Simulation summary

## Mg14NiSn (P-6m2, hexagonal), neutral Ni antisite on the Mg site (Ni_Mg) (next to 10 Mg, 1 Ni and 1 Sn), 32-atom supercell
LDA results
density of states within about 0.4 eV of the Fermi energy: 0.358 states/eV per atom

## La2Ru2Ga2C, thin film exposing the (100) face, ca. 13 Å thick, in the ordered crystal's own setting, outermost Ga sites occupied by Si
HSE results
density of states within about 0.2 eV of the Fermi energy: 0.522 states/eV per atom